Simulation summary

According to r²SCAN+rVV10, the reaction Mg-O-H* + Zr(NMe2)4 → Mg-O-Zr(NMe2)3* + HNMe2 (next cycle's ligand exchange; following O-H* + MgCp2 → O-Mg(C5H5)* + CpH and then O-Mg(C5H5)* + H2O → O-Mg(OH)* + CpH; the grafted Mg is bonded to two O and one OH of the surface) on α-cristobalite SiO2(101) with a single-silanol surface concentration of 4.9 × 10¹⁴ cm⁻² (simulation cell of area 1.63 nm²) (remark: the starting surface has a lower form) has an energy of the slab's highest occupied state with respect to vacuum prior to reaction of -7.20 eV, an E_LUMO of the slab vs. vacuum (before the step) of -1.58 eV, a change in outward electric dipole moment per cell on forming the activated complex from the unreacted surface of 0.60 e Å and a Hirshfeld charge at the TS geometry of the O atom taking part in the reaction of -0.37 e.